Computed values

amorphous indium gallium zinc oxide with an atomic ratio of In:Ga:Zn = 2:3:1, O atom (bonded to 2 In, 1 Ga and 1 Zn; to 2 In and 1 Ga without the defect; 1.69 Å from the defect) at an O vacancy holding one H (charge -1; as H on metal; the missing O was bonded to 2 In, 1 Ga and 1 Zn; nearest metals In at 2.1 Å, Zn at 2.1 Å, Ga at 2.3 Å, In at 2.9 Å and Ga at 3.4 Å) / DFT (r2SCAN) (remark: not checked against measurements; a learned potential made the glass; it may ionize in a larger cell; metals trap two of the electrons, and in HSE06 such forms are almost never as stable as charge +1; without the cell's charged background, about 0.2 eV higher per unit of positive charge; with the core hole its sign may differ) / initial-state O 1s binding-energy shift (relative to its element's mean in the defect-free film) -0.32 eV / initial-state O 1s binding-energy shift (relative to the same atom without the defect) -0.21 eV
non-crystalline In-Ga oxide of metal composition In:Ga = 1:2, O atom (bonded to 3 In; 2.99 Å from the defect) at an O vacancy holding one H (charge -1; as H on metal; the missing O was bonded to 3 Ga; nearest metals Ga at 1.6 Å, Ga at 2.1 Å, Ga at 2.9 Å, In at 3.1 Å and In at 3.4 Å) / DFT (r2SCAN) (remark: not checked against measurements; a learned potential made the glass; metals trap two of the electrons, and in HSE06 such forms are almost never as stable as charge +1; includes a lasting rearrangement of the glass; without the cell's charged background, about 0.2 eV higher per unit of positive charge; with the core hole its sign may differ) / initial-state O 1s binding-energy shift (relative to its element's mean in the defect-free film) -0.43 eV / initial-state O 1s binding-energy shift (relative to the same atom without the defect) -0.13 eV
amorphous In-Ga-Zn oxide (In:Ga:Zn = 2:1:3), O atom (bonded to 2 In and 2 Zn; 4.00 Å from the defect) at an O vacancy with one H 2.6 Å away (charge -1; as H on metal; the missing O was bonded to 3 In and 1 Zn; the metals nearest to the vacant site are In at 1.8 Å, Zn at 2.3 Å, In at 2.3 Å, In at 2.6 Å and Zn at 2.8 Å) / DFT (r2SCAN) (remark: not checked against measurements; a learned potential made the glass; it may ionize in a larger cell; metals trap two of the electrons, and in HSE06 such forms are almost never as stable as charge +1; without the cell's charged background, about 0.2 eV higher per unit of positive charge; with the core hole its sign may differ) / initial-state O 1s binding-energy shift (relative to its element's mean in the defect-free film) -0.29 eV / initial-state O 1s binding-energy shift (relative to the same atom without the defect) 0.03 eV
non-crystalline Ga-Zn oxide of metal composition Ga:Zn = 2:1, O atom (bonded to 2 Ga and 1 Zn; 3.15 Å from the defect) at an O vacancy holding one H (charge -1; as H on metal; the missing O was bonded to 3 Ga; nearest metals Ga at 1.5 Å, Ga at 1.7 Å, Ga at 2.1 Å, Zn at 3.6 Å and Ga at 3.6 Å) / DFT (r2SCAN) (remark: not checked against measurements; a learned potential made the glass; metals trap two of the electrons; without the cell's charged background, about 0.2 eV higher per unit of positive charge; with the core hole its sign may differ) / initial-state O 1s binding-energy shift (relative to its element's mean in the defect-free film) -0.18 eV / initial-state O 1s binding-energy shift (relative to the same atom without the defect) -0.45 eV
non-crystalline In-Zn oxide of metal composition In:Zn = 2:1, O atom (bonded to 2 In and 1 Zn; 2.86 Å from the defect) at two interstitial H from a split H2 (charge 0; as one H on metal and a hydroxyl; the metals nearest to either H are Zn at 1.6 Å, Zn at 1.7 Å, In at 2.6 Å, Zn at 2.6 Å and In at 2.6 Å) / DFT (r2SCAN) (remark: not checked against measurements; a learned potential made the glass; with the core hole its sign may differ) / initial-state O 1s binding-energy shift (relative to its element's mean in the defect-free film) -0.23 eV / initial-state O 1s binding-energy shift (relative to the same atom without the defect) -0.05 eV
amorphous InGaZnO4 of low density (5.24 g/cm³), O atom (bonded to 1 In and 2 Ga; 2.61 Å from the defect) at an O vacancy with one H 3.1 Å away (charge -1; as H on metal; the missing O was bonded to 1 In, 2 Ga and 1 Zn; the metals nearest to the vacant site are Zn at 1.6 Å, In at 2.0 Å, Ga at 2.3 Å, In at 3.2 Å and Ga at 3.4 Å) / DFT (r2SCAN) (remark: not checked against measurements; a learned potential made the glass; it may ionize in a larger cell; metals trap two of the electrons, and in HSE06 such forms are almost never as stable as charge +1; without the cell's charged background, about 0.2 eV higher per unit of positive charge; with the core hole its sign may differ) / initial-state O 1s binding-energy shift (relative to its element's mean in the defect-free film) 0.19 eV / initial-state O 1s binding-energy shift (relative to the same atom without the defect) 0.23 eV
amorphous indium gallium zinc oxide with an atomic ratio of In:Ga:Zn = 1:4:1, O atom (bonded to 3 Ga; 3.16 Å from the defect) at interstitial H (charge -1; as H on metal; nearest metals Ga at 1.7 Å, Zn at 1.8 Å, Ga at 2.8 Å, Ga at 3.0 Å and Ga at 3.1 Å) / DFT (r2SCAN) (remark: not checked against measurements; a learned potential made the glass; usually not the lowest form at this charge; without the cell's charged background, about 0.2 eV higher per unit of positive charge; with the core hole its sign may differ) / initial-state O 1s binding-energy shift (relative to its element's mean in the defect-free film) 0.22 eV / initial-state O 1s binding-energy shift (relative to the same atom without the defect) 0.00 eV